According to HSE06, on the structure from r²SCAN+U, Rh2O3(II)-type Cr2O3 has an electronic permittivity in HSE06 of 5.46. Measurements on Cr2O3 (R-3c) find an electronic permittivity of 6.5 (square of refractive index). According to HSE06, on the structure from r²SCAN+rVV10, SbAsSe3 (P3m1) has an electronic permittivity in HSE06 of 21.01. At the HSE06, on the structure from r²SCAN level, Gd3Ga5O12 (Ia-3d) shows an electronic permittivity in HSE06 of 3.75. According to HSE06, on the structure from r²SCAN+U, Nb6V3O11 (P-3m1) has an electronic permittivity in HSE06 of 8.32. According to HSE06, on the structure from r²SCAN+rVV10, SnTe (P63mc) has an electronic permittivity in HSE06 of 16.62. In the lab, SnTe (cubic, Fm-3m) shows an electronic permittivity of 46.3 (298 K). According to HSE06, on the structure from r²SCAN+U, Ca4CrV3O12 (P-1) has an electronic permittivity in HSE06 of 6.03. According to HSE06, on the structure from r²SCANh, olivine-type LiLuSiO4 has an electronic permittivity in HSE06 of 2.93. At the HSE06, on the structure from r²SCANh level, Lu2GeO5 (Pnnm) shows an electronic permittivity in HSE06 of 2.93. At the HSE06, on the structure from B3LYP level, PbSc2O4 (Pnma) shows an electronic permittivity in HSE06 of 5.20. According to HSE06, on the structure from r²SCAN+rVV10, CaGeTe2 (R-3m) has an electronic permittivity in HSE06 of 11.49. At the HSE06, on the structure from r²SCAN level, ZnTeO3 (Pnma) shows an electronic permittivity in HSE06 of 4.64. According to HSE06, on the structure from r²SCAN+rVV10, CrMo7Te16 (P-6m2) has an electronic permittivity in HSE06 of 15.79. At the HSE06, on the structure from r²SCAN+rVV10 level, TiSn3O5 (R3) shows an electronic permittivity in HSE06 of 5.64. At the HSE06, on the structure from r²SCAN level, CaNb2O6 (C2/m) shows an electronic permittivity in HSE06 of 3.75. At the HSE06, on the structure from r²SCAN+rVV10 level, ordered Sn0.75Ge0.25O (R3) shows an electronic permittivity in HSE06 of 6.64. At the HSE06, on the structure from r²SCAN+rVV10 level, GeTe (P213) shows an electronic permittivity in HSE06 of 33.58. As measured, GeTe (R3m) has an electronic permittivity of 36 (295 K). According to HSE06, on the structure from r²SCAN, Ca3(PO4)2 (R-3m) has an electronic permittivity in HSE06 of 2.93. At the HSE06, on the structure from r²SCAN+rVV10 level, Sb4SeS6 (P2) shows an electronic permittivity in HSE06 of 8.47. According to HSE06, on the structure from r²SCAN+rVV10, SrGe5(P2Se6)3 (Pc) has an electronic permittivity in HSE06 of 7.53. According to HSE06, on the structure from r²SCAN, SnMo2O8 (P213) has an electronic permittivity in HSE06 of 3.11. According to HSE06, on the structure from r²SCAN, KAsP2O7 (P-1) has an electronic permittivity in HSE06 of 2.78. According to HSE06, on the structure from r²SCAN+rVV10, HgWAsPSe2 (P3m1) has an electronic permittivity in HSE06 of 13.46. According to HSE06, on the structure from r²SCANh, La2InN3 (C2/c) has an electronic permittivity in HSE06 of 7.17. According to HSE06, on the structure from r²SCAN, KBO2 (R-3c) has an electronic permittivity in HSE06 of 2.27.